Simulation summary

| crystal | case | method | remark | 0 K dissociation energy [eV] |
|---|---|---|---|---|
| reaction Cr(CO)₆⁺(g) → Cr(CO)₅⁺(g) + CO(g) | - | ωB97M-V//ωB97X-D3(BJ) | not checked against measurements; far from the other functionals; the double hybrid and the other functionals disagree; may be wrong, to judge by measurements; a ground state's spin is unsure | 1.34 |
| gas-phase reaction HfOBr₂⁻ → HfOBr⁻ + Br | - | ωB97M-V//ωB97X-D3(BJ) | not checked against measurements | 4.45 |
| the gas-phase dissociation SiF4(NH3)⁺ (in loosely held pieces) → SiF4⁺ + NH3 | - | ωB97M-V//ωB97X-D3(BJ) | not checked against measurements; unsure, as CCSD(T) disagrees | 5.34 |
| gas-phase dissociation Ru(OAc)2⁺ → Ru(OAc) + OAc⁺ (rearranged) | - | ωB97M-V//ωB97X-D3(BJ) | not checked against measurements | 4.18 |
| reaction P(OH)₂⁺(g) → P(OH)⁺(g) + OH(g) | - | ωB97M-V//ωB97X-D3(BJ) | not checked against measurements | 5.41 |
| gas-phase dissociation Ir(C5Me5)(CO)⁻ → Ir(CO)⁻ + C5Me5 | - | ωB97M-V//ωB97X-D3(BJ) | not checked against measurements | 3.67 |
| gas-phase dissociation InMe2(NCO)⁻ → InMe(NCO) + CH3⁻ | - | ωB97M-V//ωB97X-D3(BJ) | not checked against measurements | 3.63 |
| the gas-phase dissociation Te(NH2)(NEtMe)⁺ → Te(NEtMe) + NH2⁺ | - | ωB97M-V//ωB97X-D3(BJ) | not checked against measurements; the ion is at best metastable | 6.18 |
| unimolecular decomposition of the isolated MnCl(CO) cation to MnCl + CO⁺ | - | ωB97M-V//ωB97X-D3(BJ) | not checked against measurements; unsure, as CCSD(T) disagrees | 7.68 |
| gas-phase dissociation Fe(dmbd)(CO)2⁻ → Fe(CO)2⁻ + dmbd | dmbd: 2,3-dimethylbutadiene | ωB97M-V//ωB97X-D3(BJ) | not checked against measurements; a ground state's spin is unsure; spin-contaminated | 2.52 |
| GaCl(NSi₂H₆)⁺ + Cl dissociation pathway of isolated GaCl₂(NSi₂H₆)⁺ | - | ωB97M-V//ωB97X-D3(BJ) | not checked against measurements | 2.17 |
| CF₃CF₂CH₂O⁻ + H dissociation channel of gas-phase C₂F₅CH₂OH⁻ (a loose complex of fragments) | parent molecule: 2,2,3,3,3-pentafluoro-1-propanol | ωB97M-V//ωB97X-D3(BJ) | not checked against measurements | 2.07 |